Simulation summary

Q: What does scalar-relativistic LDA give for a pair of neutral He and I atoms in vacuum (lowest state found, referenced to the free atoms) (remark: not checked against measurements)?
A: The interaction energy (1.4 Å apart) is 5.724 eV, the interaction energy (1.5 Å apart) is 4.006 eV, the interaction energy (1.6 Å apart) is 2.795 eV, the interaction energy (1.8 Å apart) is 1.330 eV, the interaction energy (2 Å apart) is 0.599 eV and the interaction energy (2.2 Å apart) is 0.243 eV.

Task: estimate the PBEsol (partly with r²SCAN force constants) + T-matrix and Boltzmann transport result for Nb on Si's site in zinc-blende GeSi in F-43m (ordered model, charge -1, 2 unpaired electrons, no free-carrier scattering) (remark: the same calculation in r2SCAN missed its lab check on dopants that give free carriers; leaves out scattering by the defect's spin or reorientation; from a small supercell, whose images affect the defect strongly; the real, disordered material conducts heat much less well).
Answer: lattice thermal conductivity at 300 K (1e17 defects/cm³) 107 W/(m K), lattice thermal conductivity at 300 K (1e18 defects/cm³) 98.1 W/(m K), lattice thermal conductivity at 300 K (1e19 defects/cm³) 71.8 W/(m K), lattice thermal conductivity at 300 K (1e20 defects/cm³) 36.7 W/(m K) and lattice thermal conductivity at 300 K (1e21 defects/cm³) 13.9 W/(m K)

Q: What does PBE0-D3(BJ)//ωB97X-D3(BJ) give for the gas-phase dissociation IrCp(CO)(NH3) → IrCp(CO) + NH3 (remark: not checked against measurements; a ground state's spin is unsure)?
A: The bond dissociation energy at 0 K is 1.53 eV.

Task: estimate the ωB97X-D3(BJ) result for gaseous MgH(OH) (name: hydrido(hydroxo)magnesium).
Answer: Hirshfeld charge on the Mg atom 0.63 e, Hirshfeld charge on the lone H on the central Mg -0.24 e and Hirshfeld charge on the hydroxo ligand -0.39 e

Q: What does r²SCAN + defect scattering theory give for a ruthenium-for-scandium substitution in Al3Sc in Pm-3m, cubic (remark: not checked against measurements)?
A: The residual resistivity in the dilute limit is 30.9 μΩ cm per at.%.

Task: estimate the r²SCAN result for an O atom (bonded to 2 In, 1 Ga and 1 Zn; 2.72 Å from the defect) at an O vacancy holding one H (charge +1; as H on metal; the missing O was bonded to 3 In and 1 Ga; nearest metals Ga at 2.1 Å, In at 2.2 Å, In at 2.3 Å, In at 2.6 Å and Zn at 3.6 Å) in amorphous oxide with a metal composition of In:Ga:Zn = 3:2:1 (remark: such values missed their lab check; a learned potential made the glass).
Answer: quadrupole coupling C_Q of ¹⁷O -3.11 MHz and field-gradient asymmetry η 0.37

Task: estimate the r²SCAN result for C on O's site next to N on O's site in beta-Ga2O3 in C2/m (charge +1, on the O site with 3 Ga at 1.84 to 1.94 Å).
Answer: Bader charge of Ga (one atom 2.3 Å from the defect's centre, the lower in value of 2 sorts there) 1.69 e, Bader charge of Ga (one atom 2.3 Å from the defect's centre, the higher in value of 2 sorts there) 1.83 e, Bader charge of Ga (one atom 2.4 Å from the defect's centre, the lower in value of 2 sorts there) 1.83 e, Bader charge of Ga (one atom 2.4 Å from the defect's centre, the higher in value of 2 sorts there) 1.94 e, Bader charge of O (mean over 4 atoms 2.8 Å from the defect's centre) -1.30 e and Bader charge of Ga (mean over 2 atoms 3.1 Å from the defect's centre) 1.91 e

Task: estimate the r²SCAN result for an O atom (bonded to 4 Zn; 2.62 Å from the defect) at interstitial H (charge -1; as H on metal; nearest metals Zn at 1.7 Å, In at 1.9 Å, Zn at 2.5 Å, Zn at 3.2 Å and In at 3.3 Å) in amorphous In-Zn oxide (In:Zn = 1:1) (remark: not checked against measurements; a learned potential made the glass; usually not the lowest form at this charge; without the cell's charged background, about 0.2 eV higher per unit of positive charge; with the core hole its sign may differ).
Answer: initial-state O 1s binding-energy shift (relative to its element's mean in the defect-free film) 0.18 eV and initial-state O 1s binding-energy shift (relative to the same atom without the defect) -0.21 eV

Q: What does a collision-limit estimate on r²SCAN-D4//PBE0-D3(BJ) give for the gas-phase reaction TaF4(NEtMe) → TaF3(NEtMe) + F (remark: not checked against measurements)?
A: The log10 of an upper bound on the high-pressure rate constant in s⁻¹ (200 °C) is -48.0, the log10 of an upper bound on the high-pressure rate constant in s⁻¹ (300 °C) is -36.7 and the log10 of an upper bound on the high-pressure rate constant in s⁻¹ (400 °C) is -28.7.

Q: What does r²SCAN-D4/SMD//B3LYP-D4 give for the aqueous cleavage of the Si-Cl bond of Si(OSiH3)3-Cl (a cluster model of SiO2 with leftover Cl) by F⁻ (3 added explicit waters, c(etchant) = 1 mol/L, along the associative path) (remark: this method missed its lab check; the change with temperature is unreliable; rough, as its top isn't a saddle)?
A: The log10 of the Eyring rate per bond in s⁻¹ (80 °C, 1 mol/L of etchant) is 5.2.

Task: estimate the one-shot HSE06 on r²SCAN+rVV10 orbitals and geometries result for a free-standing (-111) film of 6 cation layers cut from monoclinic (P21/c) ZrO2 (bare, doped with 2 N for O and 1 O vacancy per 44 Å² cell, dopants in the middle layers) (remark: not checked against measurements; the k-mesh can miss a band edge).
Answer: ionisation energy (face with the higher vacuum level) 7.62 eV, ionisation energy (face with the lower vacuum level) 7.38 eV, electron affinity (face with the higher vacuum level) 3.34 eV, electron affinity (face with the lower vacuum level) 3.11 eV and theoretical band gap (counting any surface states) 4.28 eV

Task: estimate the r²SCAN result for Cl substituting for Ru in an off-center position in Al3Ru2 in I4/mmm.
Answer: relaxation volume (245-site supercell) 12.0 Å³, distance from the defect atom to the nearest Al atom 2.37 Å, displacement of the Cl defect atom from the center of its site 0.68 Å and Bader charge of the Cl defect atom -1.18 e

Q: What does rev-vdW-DF2//r²SCAN+rVV10 give for the reaction Mg(NMe2)2* → Mg vacancy + Mg(NMe2)2(g) at a top Mg atom (originally bonded to 5 F) on (110) facet of MgF2 (1.58 nm^2 surface supercell) (remark: not checked against measurements; a state may be metastable)?
A: The desorption energy of the etch product is 3.15 eV.

Q: What does ωB97M-V/C-PCM//B3LYP-D4 give for the aqueous-phase reaction of H3PO4 with Si(SiH3)F2-SiH3 (Si cluster model) that breaks the Si-Si bond (3 added explicit waters, c(etchant) = 1 mol/L, along the associative path) (remark: this method missed its lab check; in ωB97M-V/SMD it lies below a neighboring minimum, so is no barrier from that side; the vibrations don't confirm a saddle)?
A: The Gibbs energy of the first transition state relative to the separated reactants (Si-O forms, 25 °C) is 21.8 kJ/mol.

Task: estimate the r²SCAN result for a freestanding 0.99 nm thick membrane with (0001) surface orientation, made of WC in P-6m2, hexagonal (7 atomic planes, both outermost planes W, [1-100] transport at 300 K) (remark: not checked against measurements).
Answer: ballistic conductance per width (Fermi level shifted by -0.2 eV) 6.43 G₀/nm, ballistic conductance per width (Fermi level shifted by -0.1 eV) 6.40 G₀/nm, ballistic conductance per width (Fermi level shifted by +0.1 eV) 5.44 G₀/nm and ballistic conductance per width (Fermi level shifted by +0.2 eV) 4.59 G₀/nm

Task: estimate the r²SCAN with semicore states result for an O atom (bonded to 1 In and 3 Zn at 1.85 to 2.24 Å) in amorphous oxide with a metal composition of In:Ga:Zn = 1:1:2 (defect-free, melt-quenched sample 1) (remark: such values missed their lab check; a learned potential made the glass; the sign means little, as η is near 1).
Answer: quadrupole coupling C_Q of ¹⁷O -2.40 MHz